DFT results

[r²SCAN+rVV10] cubic TiN(100) on top of hexagonal CaIn2P2(10-10), lattice match 2: minimum atom–atom distance between film and substrate = 2.48 Å, interface dipole barrier = -0.677 eV
[r²SCAN+rVV10] hexagonal LaZn5(0001) on top of ilmenite-type CaSnO3(0001) (remark: this method failed a lab check: work of separation): separation work = 1.15 J m⁻²
[r²SCAN+rVV10] orthorhombic Zn2SnO4(001) [spinel (100)] on top of cubic AgCl(100): separation work = 0.874 J m⁻², minimum atom–atom distance between film and substrate = 2.17 Å, interface dipole barrier = -0.615 eV
[r²SCAN+rVV10] R3m BaTiO3(11-20) on Fm-3m Li3Sb(110): separation work = 1.14 J m⁻², minimum atom–atom distance between film and substrate = 1.80 Å, interface dipole barrier = -0.678 eV
[r²SCAN+rVV10] Fm-3m Cu(100) on Pnma Ca2Ge(001) (remark: this method failed a lab check: work of separation): separation work = 1.86 J m⁻²
[a dielectric-dependent hybrid with spin–orbit coupling] SrGeO3/BiGaO3 on SrTiO3(001) (remark: this method failed a lab check: barrier for electrons): conduction band step from SrGeO3 to BiGaO3 = 1.99 eV
[r²SCAN+rVV10] orthorhombic ScAlN2(100) [wurtzite (11-20)] on top of CdSb-type ZnAs(010), lattice match 2: separation work = 1.24 J m⁻², minimum atom–atom distance between film and substrate = 1.92 Å, interface dipole barrier = -1.98 eV
[r²SCAN+rVV10] 1T-PdTe2(0001) on top of paraelectric BaAl2O4(0001): minimum atom–atom distance between film and substrate = 2.92 Å, interface dipole barrier = -0.182 eV